crystal, space group, theory, remark, ω_max [cm^-1]
In₂Sn₂Se₅, "C2/m, #12", r²SCAN+rVV10, "may be too low, without LO-TO splitting", 245